Simulation summary

SiO₂(101) surface (α-cristobalite) bearing 4.9 OH/nm² as single silanols, reaction O-GaMe2* + O3 → O-GaMe(CH2-OOOH)* (oxidant's insertion; following O-H* + GaMe3 → O-GaMe2* + CH4; the grafted Ga is bonded to one O and one OH of the surface), surface supercell of 1.63 nm²; HSE06-D3(BJ)//r2SCAN+rVV10 (remark: not checked against measurements; an electron probably moves on adsorption; the surface has already gained unpaired spins); adsorption energy before reaction (negative if bound): -0.33 eV
H-covered Si(110) with one adatom bound to each topmost Si, etch step (*Si)(*SiH)2SiH + HF(g) → (*SiH)2SiHF + *SiH (HF breaking the Si-Si back bond), in-plane cell area of 1.25 nm²; HSE06-D3(BJ)//r2SCAN+rVV10 with a ωB97M-V cluster correction (remark: not checked against measurements); adsorption energy before reaction (negative if bound): -0.10 eV; reaction energy (from the separated reactants to the product): -0.64 eV